Within RPBE, copper monoxide (CuO) in P42/mmc (cell parameters taken from AgO) is found to have a D(E) averaged from about 0.2 eV below to about 0.2 eV above EF of 0.629 states/eV per atom, an average Fermi velocity of 2.698 10⁵ m/s, an elastic tensor component C11 of 31.70 GPa, an elastic tensor component C12 of 14.27 GPa, an elastic tensor component C13 of -14.55 GPa and an elastic tensor component C33 of 102.2 GPa.
PbSiC2 in P-6m2 was studied in r2SCAN+rVV10, where its shear modulus (VRH average) equals 25.96 GPa, its Young's modulus (Voigt–Reuss–Hill average) equals 69.32 GPa, its elastic tensor component C11 equals 304.0 GPa, its elastic tensor component C12 equals 186.5 GPa, its elastic tensor component C13 equals 6.86 GPa and its elastic tensor component C33 equals 26.62 GPa.
Na4Mg2CS2 in P4/mmm was studied in r2SCAN, where its cell volume per atom equals 20 Å^3/atom.
Within rev-vdW-DF2, MnRuP2 (manganese ruthenium phosphide) in P21/m ((100)-plane biaxial strain: -1.5%) is found to have a cell volume per atom of 12 Å^3/atom.